DFT results

HfZrZn, slab cut parallel to the (110) plane, approximately 9 Å thick, with Ag on the outermost Zn sites; RPBE; work function: 3.9 eV
tetragonal rutile vanadium dioxide, (001) face, slab thickness = 7.0 Å; WC; work function: 4.4 eV; vs observed: VO2 (P21/c): work function = 4.81 eV
Mg2Zn [P-62m], (10-10) face, slab thickness = 4.6 Å; WC; work function: 3.1 eV
Ca2AgGa [Amm2], (010) face, slab thickness = 4.1 Å; DFT (PBE); work function: 1.6 eV